1. 4H-SiC, carbon vacancy (V(C)), 4H polytype, charge -2, on the C site with 4 Si at 1.89 Å: r2SCAN meta-GGA (remark: such values missed their lab check) average initial-state C 1s core-level shift (CLS, binding-energy scale) from pristine bulk for 3 atoms in the shell 3.0 Å from the defect center, lower in value of the shell's 2 environments -1.07 eV, carbon 1s initial-state chemical shift in binding energy, referenced to the perfect lattice and averaged over the 3 atoms in the higher-valued of 2 distinct sets lying 3.0 Å from the centre of the defect -0.47 eV, average change in carbon 1s binding energy from its perfect-crystal value for 5 atoms 3.2 Å from the defect center (initial-state approximation) -0.93 eV
2. diamond (C), oxygen–arsenic complex (O(C)–As(C)), charge +1: r2SCAN meta-GGA (remark: such values missed their lab check) average change in carbon 1s binding energy from its perfect-crystal value for 2 atoms 1.9 Å from the defect center (initial-state approximation) 2.71 eV, initial-state C 1s BE shift vs. pristine bulk (one atom, 2.0 Å from defect center) -0.14 eV, initial-state C 1s BE shift vs. pristine bulk (one atom, 2.1 Å from defect center) 0.50 eV, average change in carbon 1s binding energy from its perfect-crystal value for 2 atoms 2.4 Å from the defect center (initial-state approximation) 0.62 eV, average initial-state C 1s core-level shift (CLS, binding-energy scale) from pristine bulk for 2 atoms in the shell 2.5 Å from the defect center, lower in value of the shell's 2 environments 0.82 eV, carbon 1s initial-state chemical shift in binding energy, referenced to the perfect lattice and averaged over the 2 atoms in the higher-valued of 2 distinct sets lying 2.5 Å from the centre of the defect 1.35 eV